Calculated properties

- (0001) surface of ruthenium with all fcc hollow sites occupied by hydrogen atoms, tricarbonyl(2,3-dimethylbutadiene)ruthenium adsorbed, 1.01 nm² cell: r²SCAN+rVV10 shortest H–Ru distance between the molecule and the surface (H in the molecule, Ru in the surface) 3.08 Å, net Bader charge on the adsorbed molecule 0.00 e